Crystal & Case & Theory & Remark & Result \\
\hline
Co(acac)2 adsorbed on Co/Si-terminated CoSi(100) precovered with 1.9 acac per nm² & 1.56 nm² cell, acac: acetylacetonate & optB88-vdW//rev-vdW-DF2 & the same calculation in rev-vdW-DF2 missed its lab check on clean surfaces; it binds differently on the clean surface & weakening of adsorption relative to the clean surface (positive if weaker) 1.72 eV \\
hydroxylated m-HfO₂(1̄11) with 2.3 terminal and 2.3 bridging OH groups per nm² & band of the symmetric Mo-O stretch of O bonded to Hf and Mo (one mode per cell) at the reacting site before the step O-MoO2Cl* + H2O → O-MoO2(OH)* + HCl (earlier: MoO2Cl2 binds at O-H and loses Cl as HCl), cell area 1.3 nm² & DFT (PBEsol) & - & average length of the stretching bonds 1.762 angstrom \\